HLu2NbO6 (No. 4) by r2SCAN meta-GGA → atomic volume 11.8 Å^3/atom